Calculations on a TiVC(310) slab (space group I-42d, No. 122) with PBEsol yield a work function Φ of 4.1 eV.
Calculations on the (110) surface of B2 MgAu (space group Pm-3m) with r²SCAN yield a work function Φ of 4.1 eV.
Calculations on the (011) surface of Ca3Cu4 (space group Cmcm) with r²SCAN yield a work function Φ of 2.8 eV.
Calculations on a CoPt3(111) slab (space group Pm-3m, No. 221) with r²SCAN yield a work function Φ of 5.3 eV.